Computed values

Calculations on a defect pair of a tungsten-for-hafnium substitution and a lutetium-for-hafnium substitution in m-HfO2 (defect charge 0, electron spin 1/2, point symmetry ~C1) with HSE06 yield a net spin on all the Hf atoms of 0.03 electrons, a net spin on all the Lu atoms of 0.00 electrons, a net spin on all the O atoms of 0.21 electrons and a net spin on all the W atoms of 0.76 electrons.

With r2SCAN on HSE06 geometries, we obtain for a platinum-for-hafnium substitution in ordered Hf0.5Zr0.5O2 [Pc] (polar o-phase, (001) planes stacked Hf/Zr/Hf/Zr, q = -3, spin state S = 1/2, local symmetry ~C1) (remark: this charge is never the stable one) a net spin on all the Hf atoms of 0.01 electrons, a net spin on all the O atoms of 0.32 electrons, a net spin on all the Pt atoms of 0.64 electrons and a net spin on all the Zr atoms of 0.03 electrons.

Calculations on P on Si's site next to a vacancy of O in HfSiO4 [I41/amd] (charge 0, spin 1/2, about Cs symmetry) with DD-PBE0 on HSE06 geometries (remark: this charge is never the stable one) yield a net spin on all the Hf atoms of 0.57 electrons, a net spin on all the O atoms of 0.27 electrons, a net spin on all the P atoms of 0.14 electrons and a net spin on all the Si atoms of 0.02 electrons.